Simulation summary

HSE06 on r²SCAN geometries gives the recoil ejection of H from the surface of hydroxylated m-HfO₂(-111) (2.3 terminal + 2.3 bridging OH nm⁻²) (hydrogen at the very top of the slab, attached through 1 H–O bond, recoiling perpendicularly outward, 0 K, 1.31 nm² cell) (remark: not checked against measurements) a frozen-geometry removal energy E_rem of neutral H of 5.08 eV.